First-principles data

Crystal, Symmetry, Case, Functional, Result
MgPbSeTe, R3m, -, HSE06@PBE, calculated electronic band gap 0.9 eV
Sn3ZnO4, Pmm2, "Cl substituting for O (next to 2 Zn), 1 in 16", DFT (LDA), calculated max. energy gap near EF 0.277 eV; calculated gap between the highest occupied and lowest unoccupied levels 0.000 eV